| formula | symmetry | system | method | remark | result |
|---|---|---|---|---|---|
| solid Sm(C2H12B2N)3 (C2H12B2N has SMILES [BH3-][N+]([BH3-])(C)C) | - | polymeric chains, space group P21/c, 4 formula units in the primitive cell | rev-vdW-DF2 | - | density 1.389 g/cm³; lattice constant along the unique axis 9.975 Å |
| dipolar dissociation (DD) channel e + SnOI2 → O⁻ + [SnI2]⁺ + e (gas phase, rearranged cation) | - | - | B2GP-PLYP-D3(BJ)//ωB97X-D3(BJ) | not checked against measurements | thermochemical threshold energy at 0 K 9.83 eV |
| gaseous ZnBr2 | - | name: zinc dibromide | ωB97M-V without VV10//ωB97X-D3(BJ) | not checked against measurements | mean static electronic polarizability 10.1 Å³ |
| Ni(acac)2* + H* → Ni(acac)* + Hacac* on Ni(111) | - | Hacac: acetylacetone (enol), acac: acetylacetonate | r²SCAN+rVV10//rev-vdW-DF2 | this method puts whole depositions too far uphill; its magnetic state may differ from rev-vdW-DF2's | reaction energy (each species adsorbed separately) 0.92 eV |
| (0001)-oriented α-Al2O3 with its surface hydroxylated to 15.3 bridging OH per nm² | - | surface O atom (bonded to H, and to Sn of the adsorbate; 3.2 Å above the adsorbate-free surface's top heavy atom) beside reacted SnF4 (split into F3HOSn (with OH from the slab, on O) and F (on Al)), adsorbed at a surface density of 0.73 × 10¹⁴ per cm² | r²SCAN ΔSCF on r²SCAN+rVV10 geometries | its lab check passed, but had no case like this; other products may be lower | initial-state part of the O 1s shift (relative to the substrate's own line) 1.50 eV |
| ZnEt2 adsorbed on β-Si3N4(0001) with 6.0 NH2 and 6.0 NH per nm² | - | undissociated, 0.67 molecules/nm² | r²SCAN+rVV10 | - | net Bader charge on the adsorbate -0.10 e; vacuum level shift on adsorption 0.71 eV |
| aqueous conversion of [Sn(NH3)2(OH)(H2O)]⁺ (distorted seesaw, singlet) to [Sn(NH3)2(OH)]⁺ (trigonal pyramidal, singlet) | - | any H2O consumed or released counted as liquid water | r²SCAN-D4/SMD//B3LYP-D4 with no outer waters | not checked against measurements | standard Gibbs energy change at 25 °C -6.6 kJ/mol |
| ruthenium metal | P63/mmc | adsorbed C* on the (0001) facet, C adsorbed in an hcp hollow at the close-packed B-type step ({111}-like microfacet) and coordinated to 2 terrace and 1 step-bottom Ru, one adsorbate per 8.1 Å of step, unreconstructed stepped (01-19) surface, alternating A- and B-type steps, average terrace width 10.5 Å | RPBE on rescaled PBEsol geometries | not checked against measurements | energy relative to its best terrace site 0.34 eV |
| ZrO2 in the tetragonal P42/nmc structure with Ca replacing 3.12% of the cations, charge-balanced by vacancies on 1.56% of the O sites | - | lattice-matched to the polar phase's (111) plane under +3% biaxial strain, own minimum-energy orientation, cation disorder from a single Zr31CaO63 SQS | DFT-PBEsol | not checked against measurements; the tetragonal cell is distorted, and is tetragonal only on average | mean optical permittivity 5.39 |
| isolated neutral Kr–Ta diatomic system | - | lowest electronic state found, classical scattering, repulsive part of the potential, vs. center-of-mass energy | scalar-relativistic Hartree-Fock | not checked against measurements | momentum-transfer cross section (at 100 eV) 5.25 Å²; momentum-transfer cross section (at 300 eV) 3.25 Å²; momentum-transfer cross section (at 1000 eV) 1.78 Å²; momentum-transfer cross section (at 3000 eV) 0.989 Å² |
| one Sb atom filling a monovacancy 1.8 Å beneath the Rh(100) surface | - | - | r²SCAN+rVV10 on rescaled rev-vdW-DF2 geometries | the same calculation in rev-vdW-DF2 missed its lab check on pure metals | substitution energy (Sb taken from gaseous SbH3 minus 3/2 H2, Rh returned to solid Rh) -1.96 eV; segregation energy (from the like site 3.7 Å deep, negative if this site is favored) -0.18 eV |
| gas-phase dissociative ionization e⁻ + MoO2Cl(OiPr) → MoO2Cl⁺ + OiPr + 2 e⁻ | - | - | PBE0-D3(BJ)//ωB97X-D3(BJ) | not checked against measurements | thermochemical threshold energy at 0 K 13.56 eV |
| silicon | - | C_i–Sb_Si complex, charge -1, Cs symmetry, local vibrational mode: the highest of 3 | PBEsol at r²SCAN's lattice | - | harmonic wavenumber (64-site cell, one k-point) 1023 cm-1 |
| the gas-phase ion-pair formation e⁻ + InMe(NHtBu) → InMe⁻ + NHtBu⁺ (rearranged) + e⁻ | - | - | ωB97M-V//ωB97X-D3(BJ) | not checked against measurements | thermochemical threshold energy at 0 K 6.18 eV |
| clean Cu(111) surface | - | reaction MoCl5 → MoCl4* + Cl* at a full inhibitor layer of acetic acid (bound by AcOH → C2H3O2* + ½ H2; 6.7 per nm²), in-plane cell area 1.48 nm², pressure of the gas 10 Pa | transition-state theory on r²SCAN+rVV10 | not checked against measurements; the adsorbed precursor is ionized, so this holds only at about one per cell; the inhibitors move aside, over an unknown barrier; with estimated vibrations | Arrhenius activation energy of the reaction from the adsorbed state (400 °C) 1.16 eV; log10 of the prefactor of the reaction from the adsorbed state in s⁻¹ (400 °C) 12.4; log10 of the rate constant of the reaction from the adsorbed state in s⁻¹ (400 °C) 3.7; log10 of the forward rate per site in s⁻¹, ignoring the reverse reaction (400 °C) -0.5 |
| interstitial C at the coincidence interface of C54 TiSi2(001) with Ru(0001) | - | solute coverage of one atom per 0.79 nm², 1 surface cells matched to 3, twisted by 29.9°, Ru under 2% and 1.4% strain, shortest axis taken as a and longest as c | DFT-r2SCAN | this method missed its lab check; an idealized interface, with no sites tried inside the Ru; the conductor would break within itself first | Rice-Wang change in the work of separation per solute atom (negative if embrittling) (solute on the TiSi2 fracture surface) -1.60 eV; change in the work of separation per area (solute on the TiSi2 fracture surface) -0.33 J/m² |
| MoBr2* decomposition to MoBr* + Br* over Mo/N-terminated β-Mo2N(001) | - | - | harmonic transition-state theory on rev-vdW-DF2 | this method missed its lab check on barriers | log10 of the forward rate constant in s⁻¹ (200 °C) 8.7; log10 of the forward rate constant in s⁻¹ (300 °C) 9.4; log10 of the forward rate constant in s⁻¹ (400 °C) 9.9; log10 of the backward rate constant in s⁻¹ (300 °C, per site at unit coverages) 9.4 |
| B-O bond-breaking reaction in wet etching of borosilicate glass (modeled as a B(OH)2-OSi(OH)3 cluster) by aqueous H2SO4 | - | 3 additional explicit water molecules, 1 M preassociated etchant, associative pathway | PBE0-D3(BJ)/SMD//B3LYP-D4 | this method missed its lab check | Gibbs energy of the reactant complex relative to the separated reactants (25 °C) 12.1 kJ/mol; Gibbs energy of the first transition state relative to the separated reactants (B-O forms and 2 H transfers, 25 °C) 53.5 kJ/mol; Gibbs energy of the first intermediate relative to the separated reactants (adduct, 25 °C) 30.3 kJ/mol; Gibbs energy of the second transition state relative to the separated reactants (2 H transfers, 25 °C) 46.3 kJ/mol; Gibbs energy of the second intermediate relative to the separated reactants (adduct, 25 °C) 46.3 kJ/mol; Gibbs energy of the third transition state relative to the separated reactants (B-O breaks, 25 °C) 60.9 kJ/mol |
| AlH2(CH3)* dissociation into AlH2* and CH3* on the Al/Ir-terminated IrAl(110) surface | - | - | harmonic transition-state theory on r²SCAN+rVV10//rev-vdW-DF2 | the same calculation in rev-vdW-DF2 missed its lab check on barriers; a bond is so stretched that an adsorbate may be little more than its pieces; the barrier may be far too high, as the path may not begin at the reactant's lowest pose | log10 of the forward rate constant in s⁻¹ (200 °C) -4.2; log10 of the forward rate constant in s⁻¹ (300 °C) -1.4; log10 of the forward rate constant in s⁻¹ (400 °C) 0.5; log10 of the backward rate constant in s⁻¹ (300 °C, per site at unit coverages) 6.1 |
| niobium disilicide | P6222 | free-standing [10-10] nanowire (d = 0.45 nm), modeled as a periodic Nb3Si6 cell of 9 atoms | PBEsol on rescaled r²SCAN geometries | this method missed its lab check on elements' work functions; partly reconstructed from the ideal cut | work function 4.56 eV |
| Si-O bond breaking by F⁻(aq) in SiO2 modeled as a Si(OH)3-OSiH3 cluster | - | no further explicit waters, etchant at 1 mol/L, associative path | r²SCAN-D4/SMD//B3LYP-D4 | this method missed its lab check; with so few waters the separated reactants lie too high, so the etchant seems too reactive | Gibbs energy of the reactant complex relative to the separated reactants (25 °C) -52.2 kJ/mol; Gibbs energy of the first transition state relative to the separated reactants (Si-F forms, 25 °C) -31.8 kJ/mol; Gibbs energy of the intermediate relative to the separated reactants (adduct, 25 °C) -61.2 kJ/mol; Gibbs energy of the second transition state relative to the separated reactants (Si-O breaks, 25 °C) -22.7 kJ/mol; Gibbs energy of the product complex relative to the separated reactants (25 °C) -47.8 kJ/mol |
| FSG dielectric (SiOF) with [F] = 7 at.% (Si36F8O68) | - | reaction Si-O + H2 → Si-H + H-O of one molecule with one Si-O bond, one representative site, d(Si–O) = 1.62 Å, ∠Si–O–Si = 142°, attacked Si bound to 4 O, leaving O to 2 Si | r²SCAN+rVV10 | not checked against measurements; the glass is a bond-switching model | energy of the molecule beside the bond before it reacts (relative to the free gas and the empty glass) -0.13 eV |
| a-InGaZnO4 | - | In atom (neighbours O at 2.03, 2.08, 2.09, 2.25 and 2.49 Å; nearest metal Ga at 3.23 Å; 4.23 Å from the defect) at an O vacancy (charge +1; the missing O was bonded to 1 In, 2 Ga and 1 Zn; nearest metals Ga at 1.8 Å, Zn at 2.1 Å, In at 2.3 Å, Ga at 2.3 Å and Ga at 3.4 Å) | LAK on r²SCAN geometries | a learned potential made the glass; it may ionize in a larger cell; this form is never the stable one in HSE06 | net s spin on the atom (in its PAW sphere) 0.008 electrons; net p spin on the atom (in its PAW sphere) 0.004 electrons; net d spin on the atom (in its PAW sphere) 0.000 electrons |
| nitrided SiO2 film on the Si(001) substrate | - | Si dangling bond (backed by three Si, a centre of the Pb family) (charge 0; spin moment 1 μB; 1.0 Å into the Si from the interface; nearest its centre are Si at 0.0 Å, Si at 2.3 Å and Si at 2.4 Å) in a stack | PBEsol on HSE06 geometries | atoms' shifts narrowly missed their lab check; one small model of the interface | initial-state Si 2p binding-energy shift caused by the defect (one atom 0.0 Å from the defect's centre) 0.25 eV; initial-state Si 2p binding-energy shift caused by the defect (one atom 2.3 Å from the defect's centre) 0.06 eV; initial-state Si 2p binding-energy shift caused by the defect (mean over 2 atoms 2.4 Å from the defect's centre) 0.05 eV; initial-state O 1s binding-energy shift caused by the defect (one atom 3.2 Å from the defect's centre) 0.05 eV; initial-state O 1s binding-energy shift caused by the defect (one atom 3.3 Å from the defect's centre) 0.03 eV; initial-state N 1s binding-energy shift caused by the defect (one atom 3.4 Å from the defect's centre) 0.01 eV |
| OH-terminated wz-CoO(0001), 5.7 bridge-bonded OH per nm², a model for cobalt's native oxide | - | reaction O-H* + HfCp(OMe)3 → O-Hf(OMe)3* + CpH (HfCp(OMe)3 = (cyclopentadienyl)trimethoxohafnium), 1.40 nm² of surface per supercell | rev-vdW-DF2//r²SCAN+rVV10 | not checked against measurements; other bonds change too; this method nearly closes the oxide's gap | reaction energy (from the separated reactants to the adsorbed products) -1.86 eV; reaction energy (from the separated reactants to the separated products) -1.46 eV; desorption energy of the gaseous product 0.41 eV |
| P42/nmc tetragonal HfO2:(Gd,F), Gd on 3.12% of cation sites, F on 1.56% of anion sites | - | fully relaxed, single Hf31GdO63F SQS | DFT-PBEsol | the same calculation in r2SCAN+rVV10 missed its lab check | energy relative to the polar Pca21 phase 72.1 meV per formula unit |
| electron-impact dissociative attachment of MnH(CO)5 gas forming Mn(CO)5 and H⁻ | - | - | B2GP-PLYP-D3(BJ)//ωB97X-D3(BJ) | not checked against measurements | thermochemical threshold energy at 0 K 2.03 eV |
| CH2CCHCCH on the Al/Co-terminated (110) surface of CoAl | - | - | rev-vdW-DF2 | this method missed its lab check | adsorption energy (negative if bound) -4.42 eV; formation energy (against CH4(g) and H2(g)) 4.94 eV |
| splitting of a free RhH(CO)4 molecule into neutral Rh(CO)4 and H fragments | - | - | r²SCAN-D4//ωB97X-D3(BJ) | not checked against measurements | bond dissociation energy at 0 K 2.78 eV |
| Hf0.5Zr0.5O2 in the tetragonal P42/nmc structure with Al replacing 12.5% of the cations, charge-balanced by vacancies on 3.12% of the O sites | - | fully relaxed, single Hf14Zr14Al4O62 SQS | DFT (LDA) | not checked against measurements; the tetragonal cell is distorted, and is tetragonal only on average | mean optical permittivity 5.10 |
| SiClF2_ad → SiF2_ad + Cl_ad on RhSi(011) (MnP-type, Si-terminated, axes b < a < c) | - | - | rev-vdW-DF2 | not checked against measurements | reaction energy (each species adsorbed separately) -0.45 eV |
| aqueous cleavage of the Si-F bond of Si(OSiH3)3-F (a cluster model of fluorinated SiO2) by H3PO4 | - | 3 additional explicit water molecules, 1 M etchant, associative mechanism | ωB97M-V/SMD//B3LYP-D4 | this method missed its lab check | Gibbs energy barrier at 25 °C (largest rise from the reactants or any minimum reached first) 73.0 kJ/mol; log10 of the Eyring rate per bond in s⁻¹ (25 °C, 1 mol/L of etchant) 0.0; log10 of the second-order Eyring rate constant per bond in L mol⁻¹ s⁻¹ (25 °C, dilute limit) 0.0 |